DFT results

Within r²SCAN+rVV10, the etch step (*Si)SiCl3 + Cl2(g) → *SiCl + SiCl4(g) (Cl2 breaking the last Si-Si back bond; once the site has reacted with 2 Cl2) on Cl-terminated Si(100)-(2×1), one Cl per dimer atom (1.18 nm² supercell) (remark: includes the strain of a crowded layer) is found to have a reaction ZPE change, ΔZPE_rxn (separated products minus separated reactants) of 0.05 eV.